Computed values

We ran r2SCAN meta-GGA on an O atom (bonded to 1 In and 2 Ga; 3.25 Å from the defect) at an O vacancy (charge 0; the missing O was bonded to 1 In and 2 Ga; nearest metals In at 1.7 Å, Ga at 1.8 Å, Ga at 2.8 Å, Ga at 3.1 Å and In at 3.3 Å) in amorphous In-Ga oxide (In:Ga = 1:2) (remark: such values missed their lab check; a learned potential made the glass; includes a lasting rearrangement of the glass) and found that its ¹⁷O quadrupole coupling C_Q (eQV_zz/h) is 5.76 MHz and its η (EFG) is 0.36.
We ran r2SCAN meta-GGA on I trapped at a vacancy of Si in NiSi (Pnma) (I next to 6 Ni and 3 Si, including the vacancy's formation, I taken from I2 gas, removed Si referred to the pure element) (remark: not checked against measurements) and found that its dissolution energy neglecting zero-point vibrations is 4.17 eV and its heat of solution with zero-point correction is 4.20 eV.
When AlH(CH$_{3}$)$_{2}$ adsorbed on the Al/Co-terminated (110) surface of CoAl precovered with Al at 14.3 nm⁻² (A = 0.91 nm²) is calculated with RPBE//rev-vdW-DF2 (remark: the same calculation in rev-vdW-DF2 missed its lab check on clean surfaces; it may split as it lands; an adsorbed state may be short-lived), the E$_{ads}$ − E$_{ads}$(clean surface), positive if weaker is 0.62 eV.
We ran r2SCAN meta-GGA on an O atom (bonded to 2 In and 1 Ga; 2.49 Å from the defect) at an O vacancy (charge +2; the missing O was bonded to 1 In and 2 Ga; nearest metals Ga at 2.0 Å, In at 2.1 Å, In at 2.8 Å, Ga at 3.0 Å and Ga at 3.1 Å) in amorphous InGaZnO$_{4}$ cooled from the melt at 270 K/ps (remark: such values missed their lab check; a learned potential made the glass) and found that its ¹⁷O quadrupole coupling C_Q (eQV_zz/h) is 5.83 MHz and its η (EFG) is 0.11.